DFT results

formula  symmetry  case  functional  remark  drop in κ_lat at T = 300 K [%]  excess thermal resistivity at 300 K [m K/kW]
3C-silicon carbide  No. 216  point defect Br_{C}, charge +3, no free-carrier scattering, 1e20 defects/cm³  HSE06 (partly with r²SCAN force constants) + T-matrix and Boltzmann transport  the same calculation in r2SCAN missed its lab check on dopants that give free carriers; the defect's scattering is probably a little low; may not be converged in the phonon mesh; from a small supercell, whose images affect the defect strongly  62  3.0